Computed values

## zinc cyanamide (R-3m)
DFT (PBEsol) results
mean electronic relative permittivity: 4.975
onset of strong absorption (10 per μm): 3.916 eV
reflectance at 589 nm: 18.01 %
refractive index at 589 nm: 2.474
extinction coefficient at 589 nm: 0.000
refractive index at 193 nm: 1.919

## Ca$_{2}$ZrSiO$_{6}$ (P4/mmm), 1/1 superlattice
DFT (PBEsol) results
mean electronic relative permittivity: 4.339
long-wavelength refractive index (mean over directions): 2.083
birefringence (extraordinary less ordinary index): -0.067

## ScInN2 (P-4m2), 1 + 1 superlattice
DFT (PBEsol) results
mean electronic relative permittivity: 6.888
long-wavelength refractive index (mean over directions): 2.624

## Cu$_{2}$AlGaO$_{4}$ (P-3m1), 1/1 superlattice
DFT (PBEsol) results
mean electronic relative permittivity: 5.884
long-wavelength refractive index (mean over directions): 2.426

## Ag$_{2}$AlGaO$_{4}$ (P-3m1), 3/3 superlattice
DFT (PBEsol) results
mean electronic relative permittivity: 6.180
long-wavelength refractive index (mean over directions): 2.486

## HfAuGa (F-43m)
DFT (PBEsol) results
remark: doubtful
mean electronic relative permittivity: 20.56
long-wavelength refractive index (mean over directions): 4.534

## CsRbH$_{2}$Te$_{2}$ (Pm), 1/1 superlattice
r2SCAN+D3(BJ)-ATM results
mean electronic relative permittivity: 3.199
long-wavelength refractive index (mean over directions): 1.789

## K2BrCl (P4/mmm), 1 + 1 superlattice
r2SCAN+D4 results
mean electronic relative permittivity: 2.356
long-wavelength refractive index (mean over directions): 1.535
birefringence (extraordinary less ordinary index): -0.002

## K$_{2}$AlRhSeS$_{3}$ (Cm), 1/1 superlattice
DFT (PBEsol) results
mean electronic relative permittivity: 7.409
long-wavelength refractive index (mean over directions): 2.722

## CsRbCaMgSb$_{2}$ (Pmm2), 1/1 superlattice
DFT (PBEsol) results
remark: doubtful
mean electronic relative permittivity: 7.134
long-wavelength refractive index (mean over directions): 2.671

## CsKBa$_{2}$Sb$_{2}$ (P-6m2), 2/2 superlattice
DFT (PBEsol) results
remark: doubtful
mean electronic relative permittivity: 9.957
long-wavelength refractive index (mean over directions): 3.155